DFT results

Crystal; Space group; System; Functional; Remark; Result
Co13 Pd2; #2; -; PET-OMat-S (machine-learned potential); -; bulk modulus K 178 GPa
Co1 Ge3 Hf2 Pd3; #38; -; HSE; -; electronic DOS in a window of about ±0.2 eV centered on the Fermi energy 0.438 states/eV per atom
Ag1 Ni1; #51; no spin; PBEsol+SOC; -; "electronic DOS in a window of about ±0.4 eV centered on the Fermi energy 1.686 states/eV per atom; E − E(FM start) 1.99 meV per Ni atom"
VPd5Si; P4/mmm; -; DFT-LDA; -; net spin moment 0.19 μ_B/atom
Ag9 Cu1; #12; +1% uniaxial strain along [001]; PET-OMat-S (machine-learned potential); -; volume 17.3 Å^3/atom
2H-SrNiO₃; -; at 3 GPa; r²SCAN; -; calculated minimum direct band gap 1.754 eV
Ag2 S3 Se1 Si1 Sr1; #1; -; r²SCAN; -; ΔEf -0.99 eV/atom
Al2 Hf6 Pt1; #189; +1.6% uniaxial strain along [1-100], other dimensions held; r²SCAN; -; "electronic DOS in a window of about ±0.2 eV centered on the Fermi energy 0.735 states/eV per atom; energy difference ΔE with respect to the unstrained lattice 3.469 meV/atom; uniaxial stress (+ tensile, − compressive) 3.437 GPa"
Cd3 S2 Te4 Zn3; #6; -; PET-OMat-S+D3(BJ) (machine-learned potential); -; volume 28.1 Å^3/atom
F6 Pb1 Sr1; #148; -; GGA-PBEsol; -; bulk modulus K 46 GPa
Ni3 Pd3 Pt2; #160; -; GGA-PBEsol; -; volume 13.3 Å^3/atom
C₆H₅FN₂; #2; -; EV93; doubtful; hole effective mass mh* harmonically averaged over directions 5.408 m_0
P2 Pd1; #205; -; rSCAN; -; calculated minimum direct band gap 0.816 eV
Bi2 Ge1 Hg1; #122; -; LAK; -; electronic DOS in a window of about ±0.2 eV centered on the Fermi energy 0.137 states/eV per atom
Au2 Ba1 Mg1 Zn1; #5; -; PET-OMat-S (machine-learned potential); -; volume 24.8 Å^3/atom
Al1 Mg2; #15; -; HSE; -; volume 20.3 Å^3/atom
Pb1 Rh2 S6; #162; -; HSE; -; ΔEf -0.25 eV/atom
Al4 Cu1 Ni5; #123; -; PET-OMat-S (machine-learned potential); -; "modulus of rigidity (Hill average) 56.49 GPa; E_Hill 151.7 GPa; C11 180.5 GPa; C12 151.0 GPa; C13 148.3 GPa; C33 191.0 GPa"
Cl10 H6 Pb4 Si4; #2; -1.2% uniaxial strain along [100]; r2SCAN+D3(BJ); -; "a 6.718 Å; cell length b 9.567 Å; c 9.810 Å; ρ_calc 3.545 g/cm3; average nearest-neighbor distance 1.935 Å; shortest Pb–neighbor distance in the first coordination shell 1.764 Å"
O3 Ru1 Sr1; #186; -; HSE; -; ΔEf -1.70 eV/atom
La2 Ni1 Zn3; #25; -; GGA-PBEsol; -; volume 21.0 Å^3/atom
Al3 Ga5 Se5 Te3; #156; -; GW (G0W0 from r2SCAN); -; calculated energy band gap 1.50 eV
Cu6 Mo1 Ti2; #191; at 4.5 GPa; rVV10; -; electronic DOS in a window of about ±0.2 eV centered on the Fermi energy 0.387 states/eV per atom
Ba2CdZnO2S2; P3m1; -; rVV10; without LO-TO splitting; maximum zone-center phonon frequency (no LO-TO splitting) 553 cm^-1
TaMnNi5Rh; Pmmm; -; r2SCAN+SOC; -; "electronic DOS in a window of about ±0.2 eV centered on the Fermi energy 0.660 states/eV per atom; maximum spin magnetic moment on a single atom 3.818 Bohr magnetons; magnitude of the largest atomic orbital magnetic moment 0.018 Bohr magnetons"
Al1 Ge1 H1 Sr1; #156; -1% biaxial strain in the (10-10) plane; HSE06@PBE; -; calculated minimum direct band gap 1.731 eV
C2 Ru1 Sc1; #129; -; r²SCAN; -; "electronic DOS in a window of about ±0.2 eV centered on the Fermi energy 0.530 states/eV per atom; modulus of rigidity (Hill average) 58.00 GPa; E_Hill 159.2 GPa; C11 274.6 GPa; C12 165.3 GPa; C13 158.2 GPa"
Sr2ScAuO6; Fm-3m; at 9 GPa; GGA-PBEsol; -; volume 12.1 Å^3/atom
Nb1 V1; #25; -; HSE; doubtful: it relaxed to a cell whose proportions differ from the given one's by over 8%; calculated energy band gap 0.00 eV
Ag1 Bi1 Te2; #122; -; HSE; -; ΔEf -0.11 eV/atom
Ir3 Pb4; #166; -; r²SCAN; -; electronic DOS in a window of about ±0.2 eV centered on the Fermi energy 0.497 states/eV per atom
CoNiAs; F-43m; -; MS-B86bl; -; ΔEf -0.17 eV/atom